First-principles data

## TlCuHgSe2 (P2/c)
r²SCAN+rVV10 results
computed E<sub>g</sub>^dir: 0.83 eV
computed energy gap including spin-orbit interaction: 0.00 eV

## beta-Zn<sub>3</sub>(PO<sub>4</sub>)<sub>2</sub>
HSE06 results
computed E<sub>g</sub>^dir: 5.55 eV
computed energy gap including spin-orbit interaction: 5.51 eV

## triclinic C<sub>10</sub>H<sub>8</sub>N<sub>6</sub>O<sub>7</sub> (P-1, no. 2)
HSE06 results
computed E<sub>g</sub>^dir: 2.95 eV
computed energy gap including spin-orbit interaction: 2.71 eV

## monoclinic CuCo<sub>3</sub>(PO<sub>4</sub>)<sub>4</sub> (Pm, no. 6)
HSE06 results
computed E<sub>g</sub>^dir: 1.71 eV

## monoclinic AgCu(SO<sub>4</sub>)<sub>2</sub> (C2/m, no. 12)
HSE06 results
computed E<sub>g</sub>^dir: 0.29 eV

## triclinic C<sub>7</sub>H<sub>13</sub>NO<sub>2</sub> (P-1, no. 2)
HSE06 results
computed E<sub>g</sub>^dir: 6.66 eV
computed energy gap including spin-orbit interaction: 6.66 eV

## monoclinic Fe<sub>2</sub>VSe<sub>4</sub> (Cm, no. 8)
HSE06 results
computed E<sub>g</sub>^dir: 0.78 eV

## KCaCeBr6 (P-31c)
HSE06 results
computed E<sub>g</sub>^dir: 4.83 eV

## MgMn3I8 (R-3m)
HSE06 results
computed E<sub>g</sub>^dir: 3.39 eV
computed energy gap including spin-orbit interaction: 3.11 eV

## monoclinic PbAl<sub>2</sub>I<sub>2</sub>Br<sub>6</sub> (C2/m, no. 12)
HSE06 results
computed E<sub>g</sub>^dir: 3.98 eV
computed energy gap including spin-orbit interaction: 3.12 eV
computed spin-orbit-corrected direct band-gap energy: 3.15 eV

## rhombohedral KCo<sub>2</sub>CrCl<sub>8</sub> (R-3, no. 148)
HSE06 results
computed E<sub>g</sub>^dir: 3.02 eV

## baryte (BaSO<sub>4</sub>)
HSE06 results
computed E<sub>g</sub>^dir: 8.17 eV
computed energy gap including spin-orbit interaction: 8.13 eV

## monoclinic SrHfGeO<sub>5</sub> (C2/c, no. 15)
HSE06 results
computed E<sub>g</sub>^dir: 5.47 eV
computed energy gap including spin-orbit interaction: 5.46 eV
computed spin-orbit-corrected direct band-gap energy: 5.46 eV

## orthorhombic C<sub>3</sub>H<sub>4</sub>BrN<sub>3</sub>O<sub>3</sub>Pb (Pna2<sub>1</sub>, no. 33)
r²SCAN+rVV10 results
computed E<sub>g</sub>^dir: 3.44 eV
computed energy gap including spin-orbit interaction: 3.37 eV

## tetragonal LaBiO<sub>4</sub> (I4<sub>1</sub>/a, no. 88)
HSE06 results
computed E<sub>g</sub>^dir: 2.75 eV
computed energy gap including spin-orbit interaction: 2.77 eV
computed spin-orbit-corrected direct band-gap energy: 2.77 eV

## monoclinic CsLaCuO<sub>3</sub> (C2/m, no. 12)
HSE06 results
computed E<sub>g</sub>^dir: 3.33 eV